{"formula": "the second transition state in the aqueous cleavage of the Si-O bond of Si(OSiH3)3-OSiH3 (a cluster model of SiO2) by H2F3⁻", "case": "3 further explicit waters, etchant at 1 mol/L, associative path; at this point: H transfer", "xc": "ωB97M-V/SMD//B3LYP-D4", "Si-O Wiberg bond order (bond to the leaving group)": 0.42, "intrinsic atomic orbital charge on the central Si [e]": 1.90, "intrinsic atomic orbital charge on the leaving O [e]": -0.89}
{"formula": "first transition state for acid hydrolysis with H3O⁺ of the Si-O bond between SiF3 and OSi(OH)3 in a SiO2 cluster model, in water", "case": "no further explicit waters, etchant at 1 mol/L, associative path; at this point: Si-O forms and H transfer", "xc": "ωB97M-V/SMD//B3LYP-D4", "Si-O Wiberg bond order (bond to the leaving group)": 0.58, "intrinsic atomic orbital charge on the central Si [e]": 2.15, "intrinsic atomic orbital charge on the leaving O [e]": -0.83, "Si-O Wiberg bond order (forming bond)": 0.15}
{"formula": "third transition state in the aqueous cleavage of the Si-O bond of Si(OH)3-OAs(OH)2 (a cluster model of arsenic-doped oxide) by HF with H3PO4", "case": "3 further explicit waters, etchant at 1 mol/L, its parts already together, associative path; at this point: Si-O breaks", "xc": "ωB97M-V/SMD//B3LYP-D4", "Si-O Wiberg bond order (bond to the leaving group)": 0.28, "intrinsic atomic orbital charge on the central Si [e]": 1.94, "intrinsic atomic orbital charge on the leaving O [e]": -0.79}
{"formula": "third transition state in the aqueous cleavage of the Si-O bond of Si(OH)3-OSi(CH3)3 (a cluster model of a silylated oxide or low-k film) by water", "case": "3 further explicit waters, in pure water, associative path; at this point: Si-O breaks", "xc": "ωB97M-V/SMD//B3LYP-D4", "Si-O Wiberg bond order (bond to the leaving group)": 0.22, "intrinsic atomic orbital charge on the central Si [e]": 1.90, "intrinsic atomic orbital charge on the leaving O [e]": -0.85}
{"formula": "second intermediate in the aqueous cleavage of the Si-O bond of Si(NH2)(OH)2-OSiH3 (a cluster model of silicon oxynitride) by HF2⁻ with NH4⁺", "case": "3 further explicit waters, etchant at 1 mol/L, its parts already together, associative path; at this point: adduct", "xc": "ωB97M-V/SMD//B3LYP-D4", "Si-O Wiberg bond order (bond to the leaving group)": 0.54, "intrinsic atomic orbital charge on the central Si [e]": 1.87, "intrinsic atomic orbital charge on the leaving O [e]": -0.99}
{"formula": "transition state 2 of the aqueous-phase Si(OH)2F-OSiH3 + H3PO4 reaction (Si–O scission, cluster model of SiO2)", "case": "4 further explicit waters, etchant at 1 mol/L, associative path; at this point: Si-O breaks and H transfer", "xc": "ωB97M-V/SMD//B3LYP-D4", "Si-O Wiberg bond order (bond to the leaving group)": 0.20, "intrinsic atomic orbital charge on the central Si [e]": 1.96, "intrinsic atomic orbital charge on the leaving O [e]": -0.89}
{"formula": "third transition state in the aqueous cleavage of the Si-O bond of SiF-O at a corner of the prism Si6O9, on the edge between its two triangles, whose other corners bear H (a cluster model of SiO2) by water", "case": "3 further explicit waters, in pure water, associative path; at this point: 2 H transfers", "xc": "ωB97M-V/SMD//B3LYP-D4", "Si-O Wiberg bond order (bond to the leaving group)": 0.37, "intrinsic atomic orbital charge on the central Si [e]": 1.92, "intrinsic atomic orbital charge on the leaving O [e]": -0.88}
{"formula": "the first intermediate in the aqueous cleavage of the Si-O bond of Si(OSiH3)(OH)2-OSiH3 (a cluster model of SiO2) by H3PO4", "case": "1 further explicit water, etchant at 1 mol/L, associative path; at this point: adduct", "xc": "ωB97M-V/SMD//B3LYP-D4", "Si-O Wiberg bond order (bond to the leaving group)": 0.68, "intrinsic atomic orbital charge on the central Si [e]": 1.88, "intrinsic atomic orbital charge on the leaving O [e]": -1.01}
{"formula": "intermediate 1 in the scission of the Si-O bond of SiO2 (cluster model Si(OH)3-OSi(OH)3) by HF in an aqueous medium", "case": "6 further explicit waters, etchant at 1 mol/L, associative path; at this point: adduct", "xc": "ωB97M-V/SMD//B3LYP-D4", "Si-O Wiberg bond order (bond to the leaving group)": 0.67, "intrinsic atomic orbital charge on the central Si [e]": 1.91, "intrinsic atomic orbital charge on the leaving O [e]": -1.02, "Si-F Wiberg bond order (new bond)": 0.41}